Computed values

the product complex of the gas-phase ligand exchange MoO2I2 + AlH3 → MoH(O)2I + AlH2I, singlet / PBE0-D3(BJ)//ωB97X-D3(BJ) (remark: not checked against measurements) / ΔH_298 with respect to the isolated reactants: -158.5 kJ mol⁻¹
reactant complex (RC) of MoCl5(g) + Si(OH)(CH3)(OSiH3)2(g) → Mo(OSi(CH3)(OSiH3)2)Cl4(g) + HCl(g), doublet; second reactant: a molecular model of a silanol beside a methyl; surface modeled: a low-k organosilicate / ωB97M-V//ωB97X-D3(BJ) (remark: not checked against measurements) / ΔH_298 with respect to the isolated reactants: -72.3 kJ mol⁻¹
gas-phase ligand-exchange intermediate (reactants BF3 + AlCl3, products BClF2 + AlCl2F), singlet, with both the old and the new bonds / r2SCAN-D4//ωB97X-D3(BJ) (remark: not checked against measurements) / ΔH_298 with respect to the isolated reactants: -44.5 kJ mol⁻¹
entrance-channel complex of the gas-phase Ni(CO)3 + CH3CH2I → Ni(C2H5)I(CO)3 oxidative addition, singlet / ωB97M-V//ωB97X-D3(BJ) (ωB97X-V for some structures) (remark: not checked against measurements) / ΔH_298 with respect to the isolated reactants: -41.2 kJ mol⁻¹